Simulation summary

## Nb4N3 (I4/mmm), W solute, chemical-potential range limited by precipitation of the pure elements or by vacancies forming spontaneously, without other compounds as competing phases
DFT (r2SCAN) results
remark: this method missed its lab check
equilibrium activation energy of diffusion by Nb vacancies, from its most stable site (Nb-rich): 5.28 eV
equilibrium activation energy of diffusion by Nb vacancies, from its most stable site (N-rich): 3.66 eV

## niobium(III) nitride (NbN) (P-6m2), Co solute, chemical-potential range limited by precipitation of the pure elements or by vacancies forming spontaneously, without other compounds as competing phases
DFT (r2SCAN) results
remark: this method missed its lab check
equilibrium activation energy of diffusion by Nb vacancies, from its most stable site (Nb-rich): 5.57 eV
equilibrium activation energy of diffusion by Nb vacancies, from its most stable site (N-rich): 2.91 eV

## NbC (Fm-3m), dissolved Mo, rich limits set by the pure elements or spontaneous vacancies, ignoring other compounds
DFT (r2SCAN) results
remark: this method missed its lab check; this route is in doubt
equilibrium activation energy of diffusion by Nb vacancies, from its most stable site (Nb-rich): 7.50 eV
equilibrium activation energy of diffusion by Nb vacancies, from its most stable site (C-rich): 7.43 eV